HSE06 gives rhombohedral Lu₃YO₆ (R-3) (on the lattice of Lu3ScO6) a calculated smallest direct gap of 5.742 eV.
HSE06+D3(BJ) gives C32H30O8S2 (P-1) (at 2 GPa) a calculated smallest direct gap of 1.266 eV.
WC gives Sn2ZrPbO6 (P4mm) (at 5 GPa) a calculated smallest direct gap of 2.270 eV.
evGW0@r2SCAN gives monoclinic Mg₂Hf₂SnO₈ (C2/m) a calculated smallest direct gap of 6.162 eV.
r2SCAN gives monoclinic magnesium metavanadate (MgV₂O₆) (C2/m) a calculated smallest direct gap of 3.055 eV.
HSE06+D3(BJ) gives monoclinic C₈H₁₈N₂O₄ (C2/m) (at 1.5 GPa) a calculated smallest direct gap of 6.888 eV.
B1WC predicts that triclinic C₁₄H₁₈Br₂At₂N₂ (P-1) (-0.75% uniaxial strain along [100]) has a calculated smallest direct gap of 3.488 eV.
r2SCAN+rVV10 gives triclinic Sc₂Si₄O₁₁ (P-1) a calculated smallest direct gap of 4.697 eV.
r2SCAN gives orthorhombic Ag₂AlF₅ (Immm) a calculated smallest direct gap of 2.051 eV.
HSE06+D3(BJ) predicts that triclinic C₂₀H₁₇N₃O₃ (P1) (at 0.5 GPa) has a calculated smallest direct gap of 4.103 eV.
TASK gives zinc-blende beryllium selenide (-3% biaxial strain in the (111) plane, other dimensions held) a calculated smallest direct gap of 5.907 eV. As measured, unstrained BeSe (zincblende, F-43m) has a smallest direct gap of 5.5 eV (direct gap at zone centre).
mBJ predicts that rhombohedral SrLa₂SnO₆ (R3) (+2% biaxial strain in the (0001) plane) has a calculated smallest direct gap of 4.767 eV.
HSE06 gives orthorhombic red lead (Pb₃O₄) (Pbam) (-0.5% uniaxial strain along [100]) a calculated smallest direct gap of 2.653 eV and a hole mass (harmonic mean over directions) of 0.637 m_e.
LDA gives rhombohedral Pb₃CdS₂Se₂ (R3m) (-2.25% biaxial strain in the (11-20) plane) a calculated smallest direct gap of 0.409 eV.
HSE06 gives monoclinic TiGa₂F₈ (C2/m) a calculated smallest direct gap of 3.414 eV and a hole mass (harmonic mean over directions) of 1.210 m_e.
HSE06 gives monoclinic CuAgSbO₃ (Pc) a calculated smallest direct gap of 2.544 eV.
HSE06 gives Mg3Nb2O8 (C2/m) (-3% uniaxial strain along [100], other dimensions held) a calculated smallest direct gap of 6.062 eV and a median energy of the optical transitions of 10.10 eV.
SCAN predicts that Cd3ZnS4 (R-3m) has a calculated smallest direct gap of 0.528 eV.
evGW@r2SCAN predicts that trigonal MgCdZn₄O₆ (P3) (+3% biaxial strain in the (0001) plane, other dimensions held) has a calculated smallest direct gap of 3.067 eV.
GW (G0W0@HSE06) gives monoclinic SnS₂O₈ (C2/m) (at 2 GPa) a calculated smallest direct gap of 6.443 eV.
HSEsol predicts that orthorhombic KLaHf₂O₆ (Amm2) has a calculated smallest direct gap of 5.296 eV.
HSE06 gives monoclinic Pb₃SnSe₄ (C2/m) a calculated smallest direct gap of 0.482 eV.
TASK predicts that orthorhombic SnPbGe₄Si₁₀ (Amm2) (+1.5% biaxial strain in the (010) plane) has a calculated smallest direct gap of 0.764 eV.
HSE06 predicts that orthorhombic LaInZnTe₃ (Cmcm) has a calculated smallest direct gap of 1.728 eV.